Calculated properties

Within ωB97M-V//ωB97X-D3(BJ), the gas-phase protolysis SiH3CH3 + H2 → SiH4 + CH4 is found to have an enthalpy change of the reaction at 298 K of -16.7 kJ/mol, a Δ_rG(100 °C, 1 bar) of -18.6 kJ/mol, a Δ_rG(200 °C, 1 bar) of -18.5 kJ/mol, a Δ_rG(300 °C, 1 bar) of -18.0 kJ/mol and a Δ_rG(400 °C, 1 bar) of -17.3 kJ/mol.
Within binary-encounter-Bethe (BEB) theory on G0W0 levels//ωB97X-D3(BJ), gaseous Mg(SMe)2 (name: bis(methanethiolato)magnesium) (remark: this method missed its lab check) is found to have a σ_max (total electron-impact ionization) of 18.0 Å².
C_Al-Zn_Al in alpha-Al2O3 (charge +2, spin 1, about C1 symmetry, nucleus: O with 3 Al at 1.79 to 1.88 Å, 2.51 Å from the atom with the most spin) was studied in DD-PBE0 on HSE06 geometries, where its ¹⁷O hyperfine coupling (A_xx + A_yy + A_zz)/3 equals -8.42 MHz, its anisotropic ¹⁷O hyperfine coupling constant b (A∥ = a + 2b) equals -4.39 MHz, its quadrupolar coupling constant χ of oxygen-17 equals 3.80 MHz and its net spin within the atom's Voronoi cell equals 0.054 electrons.
Within HSE06 (relaxed in HSE06) + transition-state theory with r²SCAN prefactors, H interstitial in amorphous In-Nb-O (In:Nb = 5:1) (avg. over sites) (remark: a learned potential made the glass; not checked against measurements; only 4 of 12 sites gave a value; in r2SCAN it would probably ionise first at some sites) is found to have a log10 rate constant (s⁻¹) at 100 °C for transfer of H from metal to oxygen forming OH, lowest-barrier path, charge state -1 of 1.5, a log10 rate constant (s⁻¹) at 250 °C for transfer of H from metal to oxygen forming OH, lowest-barrier path, charge state -1 of 4.9 and a log10 rate constant (s⁻¹) at 400 °C for transfer of H from metal to oxygen forming OH, lowest-barrier path, charge state -1 of 6.8.
Within PBEsol + defect scattering theory, the rearranged defect that started as C on the Ir site in Al3Ir in P63/mmc (remark: not checked against measurements; the lattice has imaginary phonons in one or more functionals; may not be converged with the cell's size; a host atom left its site as it relaxed; may depend on the cell's size) is found to have a direction-averaged residual resistivity per atomic percent in the dilute limit of 93.1 μΩ cm per at.%.
Nb in place of one Ru atom in the top plane of the Ru(10-11) surface was studied in rev-vdW-DF2 (remark: this method missed its lab check on pure metals), where its substitutional energy of Nb at the Ru site (μ_Nb and μ_Ru from the pure solids) equals -0.95 eV and its ΔE_seg (this site minus the equivalent site at 4.4 Å depth) equals -0.35 eV.
B_Si-S_O in α-quartz O2Si (charge 0, spin 1/2, about C1 symmetry, nucleus: O with 2 Si at 1.61 Å, 3.02 Å from the atom with the most spin) was studied in r²SCAN on HSE06 geometries (remark: in a test radical the isotropic part was over 25% off the all-electron value), where its ¹⁷O hyperfine coupling (A_xx + A_yy + A_zz)/3 equals -9.05 MHz and its anisotropic ¹⁷O hyperfine coupling constant b (A∥ = a + 2b) equals -2.67 MHz.
Within r²SCAN on HSE06 geometries, As_Si-Ti_Si in 4H-CSi in P63mc (4H polytype, charge 0, spin 1/2, on the hexagonal site of Si and the quasi-cubic site of Si, about Cs symmetry, nucleus: Si with 4 C at 1.85 to 1.91 Å, 2.96 Å from the atom with the most spin, mean of 2 alike) is found to have a net spin within the atom's Voronoi cell of 0.008 electrons.